Calculated properties

fluorinated monoclinic HfO2(001), with 7.6 bridging F per nm², surface Hf atom (bonded to 4 O and 2 F, and to Cl of the adsorbate; 1.1 Å below the adsorbate-free surface's top heavy atom) beside intact adsorbed ZrCl4, coverage 0.95 per nm²; r²SCAN+rVV10 (remark: one of several forms of this termination; the surface is metastable, as it has a lower form); shortest bond length Hf-O: 1.99 Å; longest bond length Hf-O: 2.24 Å; shortest bond length Hf-F: 2.08 Å; longest bond length Hf-F: 2.17 Å; bond length Hf-Cl (to the adsorbate): 2.62 Å